Computed values

With r2SCAN+rVV10, we obtain for Ba2TiNbO6 [Fm-3m] a net moment of 0.00 μB/atom.
With r2SCAN+rVV10, we obtain for scrutinyite-type SnO2 a net moment of 0.00 μB/atom.
With r2SCAN+U, we obtain for GdTiMoO6 [P21/c] (remark: the magnetic order is undecided) a net moment of 0.67 μB/atom.
Calculations on Hg2WO4 [C2/c] with HSEsol yield a net moment of 0.00 μB/atom.
Calculations on Ni3Si2 [Cmcm] with DFT (r2SCAN) yield a net moment of 0.00 μB/atom.
With DFT (r2SCAN), we obtain for Cu8Al [I4/mmm] a net moment of 0.00 μB/atom.
Calculations on Ti3Ru2OsP3 [Pnma] with r2SCAN+rVV10 yield a net moment of 0.00 μB/atom.
Calculations on Zr6CN5 [P-31m] with DFT (r2SCAN) yield a net moment of 0.00 μB/atom.